Simulation summary

Within DFT-HSE06, Cd₄S₆SeZn₃ (space group #160) (at 1 GPa) is found to have a calculated lowest direct bandgap of 1.754 eV. Rb5CuSb2 (space group R-3m) (on the lattice of K5CuSb2) was studied in CAM-B3LYP, where its calculated lowest direct bandgap equals 4.429 eV. Be2SSe (space group P-4m2) (at 4 GPa) was studied in DFT-HSE06, where its calculated lowest direct bandgap equals 3.527 eV. MoN₂ (space group #187) (at 8 GPa) was studied in DFT-HSE06, where its calculated lowest direct bandgap equals 1.867 eV. Within DFT-HSE06, HP-Bi₂O₃ (-0.8% biaxial strain in the (0001) plane) is found to have a calculated lowest direct bandgap of 2.716 eV, a total energy per atom referenced to zero strain of 0.734 meV/atom and a mean biaxial stress (tension positive) of -0.835 GPa. In experiments on unstrained Bi2O3 (β, tetragonal, P-421c), the band gap is 2.58 eV. SrGeSn2O6 (space group Imm2) was studied in DFT-HSE06, where its calculated lowest direct bandgap equals 3.533 eV. Within WC, BeGeOs (space group #107) is found to have a calculated lowest direct bandgap of 1.304 eV. Within DFT-HSE06, Al₂AsP (space group #156) (+1.5% uniaxial strain along [0001]) is found to have a calculated lowest direct bandgap of 2.837 eV. PbAl2Si2O8 (space group P-3) was studied in DFT-PBEsol, where its calculated lowest direct bandgap equals 4.328 eV. Within TASK, Ag₂CdGeSe₂Te₂ (space group #5) (-1.5% biaxial strain in the (100) plane) is found to have a calculated lowest direct bandgap of 0.702 eV. Within r²SCAN0, Al₄As₃P (space group #25) is found to have a calculated lowest direct bandgap of 3.003 eV. HfS₅SeSn₂ (space group #8) (-3% uniaxial strain along [001]) was studied in HSE06+D3(BJ), where its calculated lowest direct bandgap equals 1.695 eV. Within B3PW91, Hg₃MgS₂Te₂ (space group #160) is found to have a calculated lowest direct bandgap of 0.239 eV. Within DFT-PBEsol, O₄PbZr (space group #88) is found to have a calculated lowest direct bandgap of 1.573 eV. Within r²SCAN+rVV10+SOC, Cd₄Se₅Sn (space group #82) (+3% biaxial strain in the (001) plane) is found to have a calculated lowest direct bandgap of 1.625 eV. Within HSEsol, 2H-SeZn (+3% uniaxial strain along [1-100]) is found to have a calculated lowest direct bandgap of 2.193 eV. Experiment gives unstrained SeZn (wurtzite, P63mc) a band gap of 2.8 eV (300 K, direct).